## BaCu3Ga2 in Cmcm
r2SCAN results
volume: 18 Å³ per atom

## Rb2Ag2ZrSeS3 in P1
r2SCAN+rVV10 results
hole mass (at 14° from [110]): 0.59 m_e
hole mass (at 14° from [1−10]): 0.71 m_e
hole mass (normal to the ab plane): 12 m_e